At the GGA-PBEsol level, the (11-20) facet of Ag5Cu3 in R3m (4.2 Å thick film) shows a WF of 4.4 eV. At the HSE12 level, the (100) facet of Pt6Ni5Al in C2/m (6.5 Å thick film) (remark: doubtful) shows a WF of 4.7 eV. At the GGA-PBEsol level, the (010) surface of CrSi2 in Fddd (9.5 Å film) shows a WF of 4.8 eV. Experiment gives CrSi2 (C40, P6222) a work function of 3.9 eV. At the r²SCAN level, a (001)-oriented film of Au2Cu3Al2 (about 13 Å thick, orientation given in the ordered crystal's axes, with indium in place of the outermost aluminum) shows a WF of 4.3 eV. At the r²SCAN level, the (100) surface of Ca2GeP2 in Cmc21 (5.7 Å film) shows a WF of 3.4 eV. At the HSE12s level, the (110) facet of Rh2ZnGe in Fm-3m (10.6 Å thick film) shows a WF of 4.8 eV. At the r²SCAN level, the (010) surface of Ti3V2C5 in C2/m (4.2 Å film) shows a WF of 3.7 eV. According to r²SCAN, the (101) facet of Ca4SnP in P4/mmm (12.3 Å thick film) has a WF of 2.0 eV. According to GGA-PBEsol, the (100) facet of Fr2WOCl5 in I4mm (10.7 Å thick film) has a WF of 4.3 eV. At the GGA-PBEsol level, the (001) facet of Ti3VC3 in Cmcm (10.8 Å thick film) shows a WF of 4.1 eV. At the GGA-PBEsol level, the (010) facet of La3Al3Si in Imm2 (8.8 Å thick film) shows a WF of 3.3 eV. According to DFT-LDA, the (010) surface of CsRbO2Cl in Cm (9.7 Å film) has a WF of 3.9 eV. According to r²SCAN, the (100) facet of InTeS in Cmcm (7.8 Å thick film) has a WF of 5.2 eV. According to r²SCAN, the (100) surface of LaNiSiN in P4/nmm (5.7 Å film) has a WF of 3.0 eV. At the HISS level, the (101) facet of Nb2Ni in I4/mcm (11.4 Å thick film) shows a WF of 4.1 eV. At the r²SCAN level, the (100) facet of TiAl8 in I4/mmm (8.6 Å thick film) shows a WF of 4.2 eV. According to HSE, the (001) facet of YGe in I4_1/amd (10.6 Å thick film) has a WF of 2.5 eV. According to r²SCAN, the (010) facet of Pd3Au4Cu in C2/m (8.0 Å thick film) has a WF of 5.3 eV. According to GGA-PBEsol, the (11-20) surface of ScCo2ZnGe2 in P-3m1 (5.9 Å film) has a WF of 4.5 eV. At the GGA-PBEsol level, the (001) facet of PtGaS in P2_1 (8.4 Å thick film) (remark: doubtful) shows a WF of 5.0 eV. According to GGA-PBEsol, the (101) facet of WRh3Al2 in P4/mmm (11.0 Å thick film) has a WF of 4.1 eV. At the HSE level, the (11-20) facet of MgYNi2Si2 in P-3m1 (8.1 Å thick film) shows a WF of 4.2 eV. At the r²SCAN level, the (100) facet of InAu3Sn in Pmmn (3.7 Å thick film) shows a WF of 4.5 eV. At the HSE level, the (0001) facet of Ca3Mg4 in P6_3/m (5.4 Å thick film) shows a WF of 3.1 eV.